* Cu2O(100) with 5.6 bridging OH per nm² (a model of copper's native oxide) versus amorphous SiO2 with 4.1 OH per nm², initial uptake of MoCl5 after the inhibitor acetic acid (100 Pa; a full layer wherever it stays), precursor at 10 Pa: transition-state theory on r2SCAN+rVV10 (no better than guessing on published processes) (remark: this method missed its lab check on sticking probabilities; first steps on ideal surfaces, not a film's selectivity; one patch of a glass that a learned potential made; the limits are for a further step that takes 1 s or no time; the slab has a lower form; this approach missed its lab check on selectivity; uptake on oxidised Cu is rough) lower bound on log₁₀(r_Cu,ox/r_SiO₂) for oxidized Cu at 250 °C 7.1, upper limit of the common logarithm of the ratio of the uptake rate on oxidized copper to that on SiO₂ at 250 °C 17.5
* clean TiN(100) versus NH₂/NH-terminated amorphous Si₃N₄ (4.3 and 4.3 nm⁻², respectively), initial uptake of tricarbonyl(trimethylenemethane)ruthenium after the inhibitor 1-hexyne (100 Pa; a layer with a one-molecule gap in each cell wherever it stays), precursor pressure of 10 Pa: transition-state theory on r2SCAN+rVV10 (no better than guessing on published processes) (remark: this method missed its lab check on sticking probabilities; first steps on ideal surfaces, not a film's selectivity; one patch of a glass that a learned potential made; the limits are for a further step that takes 1 s or no time; the slab has a lower form; this approach missed its lab check on selectivity; uptake on TiN(100) is rough) lower limit of lg(r_TiN(100)/r_Si₃N₄) at 150 °C -6.2, lower limit of lg(r_TiN(100)/r_Si₃N₄) at 250 °C -7.5, lower limit of lg(r_TiN(100)/r_Si₃N₄) at 350 °C -8.4, upper limit of the base-10 logarithm of the uptake rate on TiN(100) relative to Si₃N₄ at 150 °C 10.8, upper limit of the base-10 logarithm of the uptake rate on TiN(100) relative to Si₃N₄ at 250 °C 10.6, upper limit of the base-10 logarithm of the uptake rate on TiN(100) relative to Si₃N₄ at 350 °C 8.9
* Al₃Y (space group P6₃/mmc), V_AlV_Y: r2SCAN (remark: not checked against measurements; a lower path may exist) migration volume ΔVm along [001] 5.7 Å^3, effective attempt frequency from the Vineyard formula, c direction 9.1 THz, modulus of the saddle-point imaginary phonon frequency for c-axis migration 1.8 THz
* Si-H cleavage reaction between the HF₂⁻ anion and SiGe in aqueous media (cluster model: Si(GeH₃)(OH)₂-H), associative attack at 1 molar etchant, with 3 more water molecules included explicitly: r2SCAN-D4/SMD//B3LYP-D4 (remark: this method missed its lab check; the change with temperature is unreliable) log10 of the pseudo-first-order Eyring rate constant per bond in s⁻¹ at 80 °C and 1 mol/L etchant 4.8
* GeAsSe (space group Pnna), O_Se, atoms exchanged with reservoirs of the pure elements: r2SCAN+rVV10 with HSE06 band edges (remark: not checked against measurements) E_form (EF at midgap) -1.53 eV, energetically most favorable charge state, Fermi level halfway between VBM and CBM 0.00 e
* the reaction CCHCCHCO* → CHCCHC* + CO* on Ru(0001): harmonic transition-state theory on RPBE//rev-vdW-DF2 200 °C forward rate constant, log10(k/s⁻¹) 6.7, 300 °C forward rate constant, log10(k/s⁻¹) 8.0, 400 °C forward rate constant, log10(k/s⁻¹) 8.9, base-10 logarithm of the per-site reverse rate constant in s⁻¹ at 300 °C and unit coverages -0.2
* alpha-quartz SiO₂, (As_Si + Ge_Si) complex, charge 0, spin 1/2, about C1 symmetry, nucleus: O with 1 Si at 1.63 Å and 1 As at 1.81 Å, 1.81 Å from the atom with the most spin: r2SCAN on HSE06 geometries (remark: this charge is never the stable one; in a test radical the isotropic part was over 25% off the all-electron value) ¹⁷O isotropic hyperfine coupling constant -115 MHz, ¹⁷O axial hyperfine parameter b with A∥ = a + 2b -43.6 MHz
* single H atom inserted into amorphous Ta₂N, averaged over supercells, no ZPE correction: r2SCAN (remark: not checked against measurements; a learned potential made the glass) lowest site solution energy per atom referenced to gaseous H₂ -0.62 eV
* clean Si(001)-(2×1), reaction PH3(g) → PH2* + H* (dissociative adsorption; PH2 goes to the Si atom and H to the C atom) at the two atoms of one dimer (bare Si and bare C), cell cross-section 2.36 nm² parallel to the surface: transition-state theory on HSE06-D3(BJ)//r2SCAN+rVV10 (remark: r2SCAN+rVV10 missed its lab check on barriers; the adsorbed state is at another site) common logarithm of the rate constant in s⁻¹ for the adsorbed reactant to cross the barrier at 400 °C 5.5, common logarithm of the rate constant in s⁻¹ for the adsorbed reactant to cross the barrier at 600 °C 7.1, common logarithm of the rate constant in s⁻¹ for the adsorbed reactant to cross the barrier at 800 °C 8.2, common logarithm of the rate constant in s⁻¹ for the adsorbed reactant to cross the barrier at 1000 °C 8.9
* aqueous conversion of [Bi(C3H4N2)(OH)(H2O)5]²⁺ (distorted pentagonal bipyramidal, singlet, ligand bound by 1 ring N, protonated at ring N) to [Bi(C3H4N2)(OH)(H2O)4]²⁺ (pentagonal pyramidal, singlet, ligand bound by 1 ring N, protonated at ring N), balanced by liquid water; ligand, in any protonation state: imidazole: PBE0-D3(BJ)/SMD//B3LYP-D4 with no outer waters (remark: not checked against measurements) standard Gibbs energy change at 25 °C -9.0 kJ mol⁻¹
* gaseous SnH(iPr), name: hydrido(isopropyl)tin: ωB97M-V//ωB97X-D3(BJ) (remark: not checked against measurements) EA_ad 1.02 eV
* aqueous conversion of [Ru(OH)4(H2O)2]⁻ (octahedral, doublet) to [Ru(OH)4]⁻ (square planar, quartet), water in the balanced reaction taken as liquid: ωB97M-V/SMD//B3LYP-D4 with 12 explicit outer waters and a learned potential's vibrations (remark: not checked against measurements; unsure by about 10 kJ/mol) standard Gibbs energy change at 25 °C 79.0 kJ mol⁻¹
* the reaction Mo((CH3)3CN)2(N(CH3)2)(NH3)* → Mo((CH3)3CN)2(N(CH3)2)* + NH3* on Mo/N-terminated β-Mo2N(001): harmonic transition-state theory on optB88-vdW//rev-vdW-DF2 (remark: the same calculation in rev-vdW-DF2 missed its lab check on barriers; the program warned about an electronic state; the barrier may be too low, as DFT didn't follow the whole path) 200 °C forward rate constant, log10(k/s⁻¹) 10.7, 300 °C forward rate constant, log10(k/s⁻¹) 11.0, 400 °C forward rate constant, log10(k/s⁻¹) 11.2, base-10 logarithm of the per-site reverse rate constant in s⁻¹ at 300 °C and unit coverages 4.9
* hydrogenated amorphous SiCN with 39 atomic percent hydrogen (simulated as Si₃₆N₂₂C₂₈H₅₄), reaction Si-H + H2S → Si-SH + H2 of one molecule with one Si-H bond, at one 1.5 Å bond picked for a low product, with the attacked Si bonded to 1 H, 1 N and 2 C, and the leaving H to 1 Si, with the molecule beside it, before it reacts: r2SCAN+rVV10 (remark: the glass is a bond-switching model) internuclear distance r between the attacked silicon and the leaving hydrogen 1.50 angstrom, distance of the molecule's sulfur atom from the attacked silicon atom 7.00 angstrom, S(molecule)–H(transferred) distance 1.34 angstrom, distance between the leaving H and the transferred H 6.49 angstrom
* TiN(111) capped by 1 ML O in the next-layer N positions, with one in three O bearing H, reaction H2 → H* + H*, cell footprint 0.93 nm²: r2SCAN+rVV10 H-O distance at the transition state (a bond that the reaction forms, shorter of two) 0.97 Å, H-O distance at the transition state (a bond that the reaction forms, longer of two) 1.63 Å, interatomic H–H distance at the TS for a bond that breaks 2.28 angstrom, lower bound on ν_imag of the transition state 543 1/cm
* cubic SnP: LAK (remark: not checked against measurements) combined area of the spin-up and spin-down Fermi surfaces 32.5 Å⁻², average Fermi velocity 14.2 ×10⁵ m/s, DOS at EF 0.306 states/(eV atom)
* hydroxylated α-Al2O3(0001), with 15.3 bridging OH per nm², reaction O-H* + ZrCl4 → O-ZrCl3* + HCl (first ligand exchange), 1.37 nm² cell: ωB97M-V//r2SCAN+rVV10 (remark: not checked against measurements) adsorption energy before reaction (negative if bound) -2.87 eV, energy of the separated products relative to the separated reactants, at the best site found -2.01 eV
* CHC adsorbed on Pt(111), 1.29 nm² of surface per periodic cell: optB88-vdW//rev-vdW-DF2 (remark: the surface itself rearranges; at best metastable in rev-vdW-DF2; may be far too high, as forms that rebuild the surface were set aside) adsorbate formation energy averaged over the layer, 7.0 nm⁻², with chemical potentials set by CH₄(g) and H₂(g) 3.44 eV, adsorbate formation energy averaged over the layer, 7.8 nm⁻², with chemical potentials set by CH₄(g) and H₂(g) 3.74 eV
* H-terminated Si(001)-(2×1) under +1.5% in-plane strain, reaction H* + H* → H2(g) (recombinative desorption; both atoms leave one Si atom) with both atoms from the first of two neighbouring top atoms that aren't dimerised (SiH-H and SiH-H), cell cross-section 2.44 nm² parallel to the surface: RPBE//r2SCAN+rVV10 (remark: not checked against measurements; includes a rearrangement after desorption) desorption energy of the gas-phase product -0.38 eV
* adsorbed CH₃C(CH)O on Al/Rh-terminated RhAl(110): rev-vdW-DF2 (remark: this method missed its lab check) E_f [CH₄(g)/H₂O(g)/H₂(g) reference] 2.54 eV
* isolated neutral Si–Re atom pair, lowest electronic state found, interaction energy divided by the bare nuclear Coulomb repulsion: scalar-relativistic r2SCAN (remark: not checked against measurements; lacks spin-orbit coupling, which matters here) interatomic screening function at 1.5 Å separation 0.00100, interatomic screening function at 1.6 Å separation 0.000492, interatomic screening function at 1.8 Å separation -0.000148, interatomic screening function at 2 Å separation -0.000449
* low-density amorphous InGaZnO₄ (5.53 g/cm³), O atom (bonded to 1 In, 1 Ga and 2 Zn; 3.96 Å from the defect) at an O vacancy holding one H (charge +1; as H on metal; the missing O was bonded to 2 In, 1 Ga and 1 Zn; nearest metals Ga at 1.8 Å, In at 2.2 Å, In at 2.6 Å, Zn at 3.6 Å and Zn at 3.7 Å): r2SCAN (remark: not checked against measurements; a learned potential made the glass; includes a lasting rearrangement of the glass; without the cell's charged background, about 0.2 eV higher per unit of positive charge; with the core hole its sign may differ) initial-state O 1s binding energy relative to the average for oxygen in the defect-free film -0.56 eV, initial-state O 1s core-level shift (CLS) from the same atom's binding energy in the pristine structure 0.01 eV
* C11b WSi₂ with Sb substituted on Si sites at the (103)[010] symmetric tilt grain boundary, areal solute density 1/1.00 nm⁻²: RPBE (remark: not checked against measurements) free-surface minus interface segregation energy per solute atom (Rice-Wang, negative = embrittling), with the most stable site on either fracture surface -2.29 eV
* monoclinic ZrO₂ (space group P2₁/c), Rh_Zr, lowest-energy configuration for each charge state: DD-r2SCAN (remark: not checked against measurements) relaxation volume of the defect with charge 0 -1.2 Å^3